{"formula": "gas-phase dissociation Ru(CO)3(tBu-dad) → Ru(CO)2(tBu-dad) + CO", "case": "tBu-dad: 1,4-di-tert-butyl-1,4-diazabutadiene", "xc": "B2GP-PLYP-D3(BJ)//ωB97X-D3(BJ)", "remark": "not checked against measurements; spin-contaminated; a ground state's spin is unsure", "0 K bond dissociation energy [eV]": 1.55}
{"formula": "vapor-phase V(NH2)2 splitting into neutral V(NH2) and NH2 fragments", "xc": "r2SCAN-D4//ωB97X-D3(BJ)", "remark": "not checked against measurements", "0 K bond dissociation energy [eV]": 3.63}